Computed values

DFT-r2SCAN run on LaAuSi (P-6m2), (11-20) surface, 8.6 Å film finished: vacuum work function = 3.5 eV
DFT-r2SCAN run on tetragonal SrPdAuSi2 (I-4m2), (100) face, film thickness 4.3 Å (remark: doubtful) finished: vacuum work function = 3.7 eV
DFT-r2SCAN run on cubic Ba2IrO6 (Fm-3m), (111) face, film thickness 14.0 Å finished: vacuum work function = 4.8 eV
DFT-PBEsol run on Zr4RuAlC2 (P-6m2), (11-20) surface, 6.5 Å film finished: vacuum work function = 3.1 eV
WC run on rhombohedral CuCrS2 (R3m), (11-20) face, film thickness 6.9 Å finished: vacuum work function = 4.8 eV
DFT-PBEsol run on orthorhombic La3Pt2NiZnSn2 (Amm2), (010) face, film thickness 12.9 Å finished: vacuum work function = 2.8 eV
DFT-HSE06 run on rhombohedral Cr8Ru5 (R-3m), (10-11) face, film thickness 3.9 Å finished: vacuum work function = 4.5 eV
DFT-HSE06 run on LaYAgZn (F-43m), (110) surface, 10.3 Å film finished: vacuum work function = 3.2 eV
r²SCAN+D3(BJ) run on WSnS4 (C2/m), sheet, 2 layers finished: vacuum work function = 6.0 eV
DFT-PBEsol run on eta-AuSn4 (Ccce), (001) surface, 6.5 Å film finished: vacuum work function = 4.1 eV
BEEF-vdW run on cubic ZrRuFeSn (F-43m), (110) face, film thickness 8.9 Å finished: vacuum work function = 4.3 eV
DFT-PBEsol run on hexagonal FeIrGa (P-62m), (10-10) face, film thickness 16.4 Å finished: vacuum work function = 4.9 eV
r²SCAN+D4 run on BaMgAu2Al2 (P-3m1), (11-20) surface, 6.7 Å film finished: vacuum work function = 3.6 eV
DFT-HSE06 run on tetragonal LaYBC2 (I4mm), (100) face, film thickness 9.4 Å (remark: doubtful: the cell's symmetry or starting geometry may have kept it from a lower structure) finished: vacuum work function = 3.8 eV
DFT-PBEsol run on tetragonal Hf5In3 (P4/mmm), (110) face, film thickness 4.3 Å finished: vacuum work function = 4.1 eV
MS-B86bl run on tetragonal NbIr4Al5 (P4/mmm), (110) face, film thickness 8.4 Å finished: vacuum work function = 4.8 eV
SOGGA run on Heusler ScCu2Al, (110) face, film thickness 8.7 Å finished: vacuum work function = 3.9 eV
DFT-PBEsol run on LiTaO2 (P63/mmc), (11-20) surface, 5.8 Å film finished: vacuum work function = 3.1 eV
DFT-PBEsol run on monoclinic Ti2Fe3Pt4 (C2/m), (001) face, film thickness 23.0 Å finished: vacuum work function = 4.4 eV
DFT-HSE06 run on monoclinic ordered Rb0.5K0.5N2 (C2/m), (010) face, film thickness 6.7 Å finished: vacuum work function = 1.1 eV
DFT-r2SCAN run on trigonal Hf2ZrC2N (P3m1), (11-20) face, film thickness 4.9 Å finished: vacuum work function = 3.4 eV
SOGGA run on RhPdAs, slab cut parallel to the (10-10) plane, ca. 11 Å thick, in the ordered crystal's own setting, outermost Pd sites occupied by Cu finished: vacuum work function = 4.6 eV
DFT-PBEsol run on monoclinic NbAs2 (C2/m), (100) face, film thickness 16.3 Å finished: vacuum work function = 4.7 eV
HISS run on Ru3Ga2Al, (010) film, about 13 Å thick ({110} on the underlying cubic axes), with In for the outermost Ga finished: vacuum work function = 4.5 eV
DFT-r2SCAN run on tetragonal TaNb2C3 (P4/nmm), (100) face, film thickness 4.7 Å finished: vacuum work function = 4.0 eV
DFT-r2SCAN run on Ru3Co2 (P-3m1), (10-10) surface, 6.8 Å film (remark: doubtful) finished: vacuum work function = 4.7 eV
DFT-HSE06 run on trigonal Mg3RhCu2 (P-3m1), (10-10) face, film thickness 11.4 Å finished: vacuum work function = 3.6 eV
DFT-PBEsol run on MnPt2Ni9, (0001) film, about 12 Å thick ({111} on the underlying cubic axes), with Co for the outermost Ni finished: vacuum work function = 5.3 eV
mBEEF run on TiTaAl, slab cut parallel to the (10-10) plane, around 8 angstroms thick, outermost aluminum swapped out for cadmium finished: vacuum work function = 3.9 eV
DFT-PBEsol run on tetragonal SrMg2Ag4 (I4/mmm), (100) face, film thickness 14.3 Å finished: vacuum work function = 4.0 eV
r²SCAN+SOC run on monoclinic Cu5Ge (C2/m), (100) face, film thickness 3.8 Å (remark: doubtful) finished: vacuum work function = 4.1 eV
HSEsol run on Y3Zn2Ga, slab cut parallel to the (110) plane, around 8 angstroms thick, outermost gallium swapped out for indium finished: vacuum work function = 3.8 eV